Within r2SCAN, KAuCl2 (R-3m) is found to have a non-SOC r2SCAN band gap of 3.93 eV.